compound, symmetry, method, bulk resistivity times mean free path along the axis where the product is largest [×10⁻¹⁶ Ω m²]
Ba2AuAt, "R-3m, rhombohedral", r2SCAN+rVV10, 343
Sr2PdGe2, "C2/m, monoclinic", DFT-r2SCAN, 108